First-principles data

crystal & space group & case & experiment & method & remark & result \\
\hline
HfTiGe$_{2}$Si$_{2}$ & F222 & (110)-oriented surface, 4.4-Å-thick slab & - & DFT-PBE & - & γ$_{surf}$ 1.16 J/m^2 \\
Mg$_{3}$ZnO$_{4}$ & Pm-3m & neutral H at an interstitial site (H$_\text{i}$), 32-atom cell, chemical potentials of the pure elements & - & SevenNet-l3i5+D3(BJ) (machine-learned potential) & - & defect formation energy 2.86 eV \\
Co3PdSi4 & R3 & Ga substituting for Si (next to 6 Co, 1 Pd and 6 Si), 12.5% Ga & - & DFT-PBEsol & - & a 6.339 angstrom; cell parameter along the c axis 7.929 angstrom; average nearest-neighbor distance at the 13-coordinate dopant site 2.624 angstrom; relative change in mean atomic volume 1.255 % \\
NbWSSe$_{3}$ & P3m1 & Bi-for-Se substitution (Bi$_\text{Se}$) (site 1 of 3), substitution level 1/12 & - & optB88-vdW & doubtful: it includes the strain energy of another functional's geometry & substitutional energy 1.79 eV \\
Ni2B & I4/mcm & - & formation enthalpy -63.8 kJ/mol (tetragonal, 298 K) & MACE-MPA-0 (machine-learned potential) & - & enthalpy of formation -0.29 eV per atom \\
Co2Os & C2/c & - & - & optB88-vdW & - & computed energy band gap 0.00 eV \\
Cu$_{2}$InGaO$_{4}$ & Pmma & neutral antisite Ga on the Cu sublattice (Ga$_\text{Cu}$) (site 2 of 2), 32-atom supercell & - & DFT-PBE & - & average outward relaxation of the first-neighbor shell around the defect 0.052 angstrom; maximum change in position of a host atom 0.095 angstrom \\
HfNbC$_{2}$ & P4/mmm & (110)-oriented surface, 4.5-Å-thick slab & - & DFT (LDA) & - & work function 3.55 eV \\
ScBC & P6$_{3}$/mmc & (11-20)-oriented surface, 5.8-Å-thick slab & - & DFT-r2SCAN & - & work function 3.41 eV \\
Cr$_{2}$Se$_{2}$Te & R3m & ultrathin sheet, number of layers: 3 & - & DFT (LDA) & - & largest atomic spin magnetic moment 3.039 μ_B \\
RbNaTiF6 & F-43m & (110) surface, 6.0 Å film & - & DFT-PBE & - & ⟨d$_{NN}$⟩ 2.024 angstrom; z$_{max}$ − z$_{min}$ of the slab's atomic positions 5.531 angstrom; separation of the closest pair of atoms 1.822 angstrom \\
Sn$_{2}$GeSe$_{6}$ & R-3 & ultrathin sheet, number of layers: 3 & - & MS2 & - & conduction band minimum below the vacuum level 5.38 eV \\